Crystal & Symmetry & Method & Result & experiment \\
\hline
Li4SiTeS3 & Pnma & r²SCAN & density 2.56 g/cm³; energy above competing phases 33 meV/atom; cohesive energy 3.64 eV/atom & - \\
antifluorite lithium sulfide & - & r2SCAN+rVV10 & density 1.67 g/cm³; cohesive energy 3.62 eV/atom & density 1.64 g/cm³, cohesive energy 3.59 eV per atom (heats of formation) \\
BaPt & P-6m2 & GGA-PBE & density 8.35 g/cm³; energy above competing phases 213 meV/atom; cohesive energy 4.30 eV/atom & - \\
KLaZrO4 & P-421m & r²SCAN & density 4.92 g/cm³; cohesive energy 6.44 eV/atom & - \\
Na3LuBr6 & P21/c & r2SCAN+rVV10 & density 4.28 g/cm³; energy above competing phases 8 meV/atom; cohesive energy 3.58 eV/atom & - \\
Rb2SF6 & Fm-3m & r2SCAN+rVV10 & density 3.55 g/cm³; energy above competing phases 64 meV/atom; cohesive energy 3.40 eV/atom & - \\
CaSn(BO3)2 & R-3 & r²SCAN & density 4.17 g/cm³; energy above competing phases -16 meV/atom; cohesive energy 6.11 eV/atom & density 4.2 g/cm³ (nordenskiöldine) \\
thorium nitride bromide & P4/nmm & r²SCAN & density 8.02 g/cm³; cohesive energy 6.26 eV/atom & - \\
Cu2Mg3S4 & R-3m & r²SCAN & density 3.69 g/cm³; energy above competing phases 36 meV/atom; cohesive energy 3.91 eV/atom & - \\
CsRh2Si2 & I4/mmm & GGA-PBE & density 5.31 g/cm³; energy above competing phases 148 meV/atom; cohesive energy 4.76 eV/atom; states at Fermi level 0.46 per eV per atom & - \\
Ba6SrO2(O2)5 & Cm & r²SCAN & density 5.58 g/cm³; energy above competing phases 25 meV/atom; cohesive energy 4.76 eV/atom & - \\
ZrHg & P4/mmm & GGA-PBE & density 11.28 g/cm³; energy above competing phases -57 meV/atom; cohesive energy 3.38 eV/atom; states at Fermi level 1.07 per eV per atom & - \\